r2SCAN+U gives YMnGeO5 [P-1] (at 600 K) a frequency below which phonons contribute 50% of κ_L of 71 1/cm and a frequency below which phonons contribute 90% of κ_L of 371 1/cm.

r2SCAN+rVV10 predicts that In2S3 [P6_1] (T/K = 300) has a frequency below which phonons contribute 50% of κ_L of 25 1/cm and a frequency below which phonons contribute 90% of κ_L of 54 1/cm.

r²SCAN predicts that MgPtSc2O6 [R-3] (T/K = 300) has a frequency below which phonons contribute 50% of κ_L of 76 1/cm and a frequency below which phonons contribute 90% of κ_L of 227 1/cm.

r2SCAN+rVV10 predicts that BaSrNI [R-3m] (T/K = 300) has a frequency below which phonons contribute 50% of κ_L of 52 1/cm and a frequency below which phonons contribute 90% of κ_L of 117 1/cm.

r²SCAN gives Zn3ScAlO6 [R3m] (T/K = 300) a frequency below which phonons contribute 50% of κ_L of 80 1/cm and a frequency below which phonons contribute 90% of κ_L of 248 1/cm.

r²SCAN predicts that CuScOTe [P4/nmm] (T/K = 300) has a frequency below which phonons contribute 50% of κ_L of 199 1/cm and a frequency below which phonons contribute 90% of κ_L of 446 1/cm.

r²SCAN predicts that LaGeS3 [P2_1/c] (T/K = 300) has a frequency below which phonons contribute 50% of κ_L of 34 1/cm and a frequency below which phonons contribute 90% of κ_L of 82 1/cm.

r2SCAN+U predicts that Sm2MnTiO6 [P2_1/c] (T/K = 600) has a frequency below which phonons contribute 50% of κ_L of 53 1/cm and a frequency below which phonons contribute 90% of κ_L of 198 1/cm.

r2SCAN+rVV10 gives BaAu2S2 [I4_1/amd] (T/K = 300) a frequency below which phonons contribute 50% of κ_L of 34 1/cm and a frequency below which phonons contribute 90% of κ_L of 72 1/cm.

r2SCAN+rVV10 gives TiAt2 [P-3m1] (at 300 K) a frequency below which phonons contribute 50% of κ_L of 36 1/cm and a frequency below which phonons contribute 90% of κ_L of 68 1/cm.

r2SCAN+U predicts that SrMgCr(PO4)2 [P-1] (T/K = 300) has a frequency below which phonons contribute 50% of κ_L of 61 1/cm and a frequency below which phonons contribute 90% of κ_L of 235 1/cm.

r2SCAN+rVV10 predicts that PdO2 [P6_3mc] (T/K = 300) has a frequency below which phonons contribute 50% of κ_L of 136 1/cm and a frequency below which phonons contribute 90% of κ_L of 237 1/cm.

r²SCAN gives Y3AlVS7 [P63] (at 600 K) a frequency below which phonons contribute 50% of κ_L of 45 1/cm and a frequency below which phonons contribute 90% of κ_L of 134 1/cm.

r²SCAN gives BiInO3 [R3c] (T/K = 300) a frequency below which phonons contribute 50% of κ_L of 44 1/cm and a frequency below which phonons contribute 90% of κ_L of 156 1/cm.

r²SCAN gives Sm4Si2O7S3 [I4_1/amd] (T/K = 300) a frequency below which phonons contribute 50% of κ_L of 49 1/cm and a frequency below which phonons contribute 90% of κ_L of 175 1/cm.

r²SCAN predicts that ZrAl3-type Pd3In (T/K = 600) has a frequency below which phonons contribute 50% of κ_L of 80 1/cm and a frequency below which phonons contribute 90% of κ_L of 149 1/cm.

r2SCAN+U predicts that double perovskite La2CoPtO6 (T/K = 600) has a frequency below which phonons contribute 50% of κ_L of 55 1/cm and a frequency below which phonons contribute 90% of κ_L of 161 1/cm.

r2SCAN+U predicts that MgMnSiO4 [Pnma] (at 300 K) has a frequency below which phonons contribute 50% of κ_L of 86 1/cm and a frequency below which phonons contribute 90% of κ_L of 233 1/cm.

r2SCAN+U predicts that BaSrNiWO6 [F-43m] (T/K = 300) has a frequency below which phonons contribute 50% of κ_L of 108 1/cm and a frequency below which phonons contribute 90% of κ_L of 360 1/cm.

r2SCAN+rVV10 gives Rb2ZrAs2S6 [P-3] (at 300 K) a frequency below which phonons contribute 50% of κ_L of 35 1/cm and a frequency below which phonons contribute 90% of κ_L of 107 1/cm.

r2SCAN+rVV10 gives chalcopyrite ZnSiSb2 (T/K = 300) a frequency below which phonons contribute 50% of κ_L of 35 1/cm and a frequency below which phonons contribute 90% of κ_L of 85 1/cm.

r²SCAN predicts that Gd2OSeF2 [P6_3/m] (T/K = 600) has a frequency below which phonons contribute 50% of κ_L of 50 1/cm and a frequency below which phonons contribute 90% of κ_L of 135 1/cm.

r²SCAN predicts that CuPt-ordered Ga2AsP [R3m] (at 600 K) has a frequency below which phonons contribute 50% of κ_L of 58 1/cm and a frequency below which phonons contribute 90% of κ_L of 119 1/cm.

r²SCAN gives Mo2C [P-31m] (T/K = 600) a frequency below which phonons contribute 50% of κ_L of 104 1/cm and a frequency below which phonons contribute 90% of κ_L of 210 1/cm.